DFT results

Crystal; Symmetry; Case; Method; Remark; Added lattice thermal resistivity Δ(1/κ_L) at room temperature [m K/kW]
beta-Si3N4; P63/m; interstitial Mg, charge +2, no free-carrier scattering, 1e20 defects/cm³, averaged over directions; HSE06 (partly with r2SCAN force constants) + T-matrix and Boltzmann transport; "the same calculation in r2SCAN missed its lab check on dopants that give free carriers; the defect's scattering is probably a little low; this method makes the pure crystal's conductivity far too high; rough, as an atom is too loosely held to be harmonic"; 2.0